Computed values

| formula | space group | case | method | remark | result |
|---|---|---|---|---|---|
| monoclinic HfO₂ | P2₁/c | As atom occupying a Hf lattice site (AsHf), charge 0, spin 1/2, about C1 symmetry, nucleus: O with 3 Hf at 2.09 to 2.20 Å and 1 As at 2.40 Å, 2.4 Å from the atom with the most spin | PBEsol on HSE06 geometries | this charge is never the stable one | ¹⁷O Fermi contact term -20.5 MHz; ¹⁷O axial hyperfine parameter b with A∥ = a + 2b -9.11 MHz; quadrupolar coupling constant χ of oxygen-17 -1.95 MHz; integrated spin magnetization in the atom's Voronoi volume 0.064 electrons |
| alpha-quartz O₂Si | P3₂21 | Ir atom occupying a Si lattice site (IrSi), charge +2, spin 1/2, about C2 symmetry, nucleus: O with 1 Si at 1.74 Å and 1 Ir at 1.77 Å, 1.77 Å from the atom with the most spin, mean of 2 alike | HSE06 | - | ¹⁷O Fermi contact term -10.2 MHz; ¹⁷O axial hyperfine parameter b with A∥ = a + 2b -23.4 MHz; quadrupolar coupling constant χ of oxygen-17 -7.27 MHz; ηQ 0.15; integrated spin magnetization in the atom's Voronoi volume 0.117 electrons; local s-channel spin population (PAW-sphere projection) 0.002 electrons |